* H/Ge(100), coverage 6.3 H nm⁻², adsorbed on the clean p(2×2) buckled-dimer reconstruction, cell area 1.28 nm²: r²SCAN+rVV10 number of broken back bonds in the cell 0.0
* a rearranged form of amorphous InGaZnO4 with OH, after replacing 5.2 OH per nm² by F, 1.16 nm² cell: r²SCAN+rVV10 (remark: one patch of a glass that a learned potential made) number of broken back bonds in the cell 0.0